Computed values

With HSE06 with spin-orbit coupling, we obtain for tetragonal MgGeP₂ (No. 122) a conduction-band density of states mass m_d* on the n-type side of 0.45 m0 and a calculated difference between the lowest direct and fundamental band gaps (E_dir − E_g) of 0.00 eV.
With HSE06 with spin-orbit coupling, we obtain for triclinic Rb₂SnO₂ (No. 2) a conduction-band density of states mass m_d* on the n-type side of 0.89 m0 and a calculated difference between the lowest direct and fundamental band gaps (E_dir − E_g) of 0.00 eV.
Calculations on kyawthuite (BiSbO₄) with HSE06 with spin-orbit coupling yield a conduction-band density of states mass m_d* on the n-type side of 1.28 m0 and a calculated difference between the lowest direct and fundamental band gaps (E_dir − E_g) of 0.17 eV.
Calculations on orthorhombic Ca₃SnH₂ (No. 63) with HSE06 with spin-orbit coupling yield a conduction-band density of states mass m_d* on the n-type side of 0.38 m0 and a calculated difference between the lowest direct and fundamental band gaps (E_dir − E_g) of 0.00 eV.
With HSE06 with spin-orbit coupling, we obtain for Cu2CdSiSe4 (Pmn21) a conduction-band density of states mass m_d* on the n-type side of 0.17 m0 and a calculated difference between the lowest direct and fundamental band gaps (E_dir − E_g) of 0.00 eV.
With HSE06 with spin-orbit coupling, we obtain for rhombohedral BiCu₃Mg₂O₆ (No. 167) a conduction-band density of states mass m_d* on the n-type side of 1.17 m0 and a calculated difference between the lowest direct and fundamental band gaps (E_dir − E_g) of 0.00 eV.
With HSE06 with spin-orbit coupling, we obtain for cubic Ca₂NH (No. 227) a conduction-band density of states mass m_d* on the n-type side of 1.10 m0 and a calculated difference between the lowest direct and fundamental band gaps (E_dir − E_g) of 0.03 eV.
Calculations on tetragonal Mg₅SeS₄ (No. 139) with HSE06 with spin-orbit coupling yield a conduction-band density of states mass m_d* on the n-type side of 0.71 m0 and a calculated difference between the lowest direct and fundamental band gaps (E_dir − E_g) of 0.14 eV.
Calculations on wurtzite-derived Mg₂SbN₃ with HSE06 with spin-orbit coupling yield a conduction-band density of states mass m_d* on the n-type side of 0.26 m0 and a calculated difference between the lowest direct and fundamental band gaps (E_dir − E_g) of 0.00 eV.